Cr₃ZrHf₂N₆ (P6̄2m, no. 189) by r2SCAN meta-GGA -> ΔH_f -0.84 eV per atom
LaLi₂RbCl₆ (R3̄, no. 148) by HSE06 hybrid DFT (remark: doubtful: it includes the strain energy of another functional's geometry) -> ΔH_f -2.21 eV per atom
PtCoRuTa (Pmmm, no. 47) by BEEF-vdW -> ΔH_f -0.40 eV per atom
Co₄RuIrSc₂C₂ (I4/mmm, no. 139) by SOGGA (remark: doubtful: it includes the strain energy of another functional's geometry) -> ΔH_f -0.32 eV per atom
PdNbTaTe₆ (Cm, no. 8) by rVV10 -> ΔH_f -0.30 eV per atom
ordered Ti₀.₅Zr₀.₅N (C2/m, no. 12) by DFT-LDA -> ΔH_f -2.37 eV per atom
InPt₄La₂Si₃ (P4̄m2, no. 115) by AM05 (remark: doubtful: it includes the strain energy of another functional's geometry) -> ΔH_f -1.02 eV per atom
Sc₅SbBi₄ (Immm, no. 71) by r2SCAN meta-GGA -> ΔH_f -0.91 eV per atom
InScS₂ (R3̄m, no. 166) by SCAN+rVV10 -> ΔH_f -1.55 eV per atom
Ag₅RhMo₂ (Amm2, no. 38) by PET-OMat-S (machine-learned potential) -> ΔH_f 0.54 eV per atom
SnAlAuSe₄ (I4̄, no. 82) by rVV10 -> ΔH_f -0.41 eV per atom
CuAgIr₄ (Amm2, no. 38) by HSE06 hybrid DFT -> ΔH_f 0.39 eV per atom
Tl2ZnS2 (Ibam) by GGA-PBEsol -> ΔH_f -0.43 eV per atom
Zn₄AuPt₃ (P4/mmm, no. 123) by AM05 (remark: doubtful: it includes the strain energy of another functional's geometry) -> ΔH_f -0.50 eV per atom
RuPdCo (P3m1) by r2SCAN meta-GGA (remark: doubtful: it includes the strain energy of another functional's geometry) -> ΔH_f 0.11 eV per atom
ZnBaSb₂ (I4/mmm, no. 139) by vdW-DF2 (remark: doubtful: it includes the strain energy of another functional's geometry) -> ΔH_f -0.56 eV per atom